First-principles data

When trigonal TlSb(SO<sub>4</sub>)<sub>2</sub> (P-3, no. 147) is calculated with r2SCAN, the per-atom electron population of the occupied Sb(5p) states is 1.2, the centre of gravity of the occupied Sb 5p states with respect to the top of the valence band is -6.19 eV, the per-atom electron population of the occupied S(3p) states is 1.2, the centre of gravity of the occupied S 3p states with respect to the top of the valence band is -6.72 eV, the per-atom electron population of the occupied O(2p) states is 4.9 and the centre of gravity of the occupied O 2p states with respect to the top of the valence band is -3.58 eV. We ran r2SCAN on orthorhombic rubidium hypophosphite (Pnma, no. 62) and found that its effective electron mass in the a direction is 0.60 m0, its effective mass of electrons along the crystallographic b axis is 1.8 m0 and its m<sub>e</sub>* along c is 3.0 m0. When monoclinic VO(SeO<sub>4</sub>) (C2/c, no. 15) is calculated with r2SCAN, the E<sub>hull</sub> is 124 meV per atom, the cohesive energy of the solid is 4.49 eV/atom and the calculated density is 4.01 g/cc. When YScCoRu (F-43m) is calculated with r2SCAN, the net magnetic moment μ is 0.00 Bohr magnetons per atom. When triclinic Ag<sub>2</sub>VO<sub>2</sub>(AsO<sub>4</sub>) (P-1, no. 2) is calculated with r²SCAN + spin-orbit coupling, the VB spin splitting is 0.00 meV, the valence-band spin-splitting coefficient α is 0.00 eV Å, the spin-splitting energy ΔE (CB) is 0.00 meV and the conduction-band spin-splitting coefficient α is 0.00 eV Å. When hexagonal Ba<sub>3</sub>Fe<sub>2</sub>RuO<sub>9</sub> (P6<sub>3</sub>mc, no. 186) is calculated with r²SCAN+U, the avg. Bader charge (Ba) is 1.61 e, the avg. Bader charge (Fe) is 1.88 e, the avg. Bader charge (Ru) is 2.15 e and the avg. Bader charge (O) is -1.19 e. We ran r²SCAN+rVV10 on KYCu2Sb2 (P-3m1) and found that its yttrium 4d density of states at the Fermi energy per eV per yttrium atom is 0.55, its copper 3d density of states at the Fermi energy per eV per copper atom is 0.044, its antimony 5s density of states at the Fermi energy per eV per antimony atom is 0.009 and its antimony 5p density of states at the Fermi energy per eV per antimony atom is 0.16. We ran r²SCAN+rVV10 on monoclinic K<sub>2</sub>PaU<sub>2</sub>Se<sub>6</sub> (C2/m, no. 12) and found that its average volume per atom is 32.4 Å3/atom. When orthorhombic Ba<sub>2</sub>Au<sub>3</sub>Sb (Fmmm, no. 69) is calculated with r2SCAN, the reflectance at 450 nm is 40 %, the reflectance at 550 nm is 40 %, the reflectance at 633 nm is 50 % and the reflectance at 650 nm is 51 %. When Li4Ca2MgSi2N6 (C2/m) is calculated with r2SCAN, the hole mass along an axis tilted 17° from [10−1] is 1.8 m0, the hole mass along the b-axis is 2.0 m0 and the hole mass along an axis tilted 19° from [101] is 2.9 m0. When monoclinic CaMgPtGa (C2/m, no. 12) is calculated with r2SCAN, the magnitude of e²qQ/h at the Mg site is 8.90 MHz, the Mg NQR frequency ν<sub>NQR</sub> (highest line) is 2.47 MHz, the V<sub>zz</sub>(Ga) is 5.95 ×10²¹ V/m², the asymmetry parameter η of the Ga EFG tensor is 0.11, the magnitude of e²qQ/h at the Ga site is 24.6 MHz and the Ga NQR frequency ν<sub>NQR</sub> (highest line) is 12.3 MHz. When Cr4Ir5Zn (P4/mmm) is calculated with r2SCAN, the average volume per atom is 13.6 Å3/atom. We ran r2SCAN on orthorhombic YScRh<sub>2</sub>Ga<sub>4</sub> (Amm2, no. 38) and found that its width of the hyperbolic frequency range is 0.00 eV and its mean imaginary dielectric constant ε₂ due to interband transitions at wavelengths of 800 to 2500 nm is 28. When tetragonal FeNi<sub>6</sub>Sb (P4/mmm, no. 123) is calculated with r2SCAN, the average atomic basin volume of iron from Bader analysis is 10.2 Å3, the average atomic basin volume of nickel from Bader analysis is 11.3 Å3 and the average atomic basin volume of antimony from Bader analysis is 16.2 Å3. When triclinic Na<sub>4</sub>TeO<sub>5</sub> (P-1, no. 2) is calculated with r2SCAN, the band gap pressure coefficient is 61.9 meV/GPa, the calculated V(dE_g/dV) is -4.03 eV, the calculated logarithmic volume derivative of the minimum direct bandgap is -4.24 eV and the bulk modulus (K) is 65.1 GPa. When monoclinic Sr<sub>3</sub>(SeO<sub>3</sub>)<sub>2</sub>Cl<sub>2</sub> (C2, no. 5) is calculated with r2SCAN, the m<sub>e</sub>* is 1.70 m0.